Computed values

Compound & Symmetry & System & Functional & Calculated band gap [eV] \\
\hline
NiRh5Ir4 & No. 123 & -1% [001] uniaxial strain & r2SCAN meta-GGA & 0.00 \\
Hg2Ba & No. 15 & using the BaZn2 cell parameters & HSE06 hybrid DFT & 0.00 \\
Pd4Co2FeMn & No. 25 & - & r2SCAN meta-GGA & 0.00 \\
Al6N2P3As & No. 156 & pressurized to 4 GPa & MS2 & 0.00 \\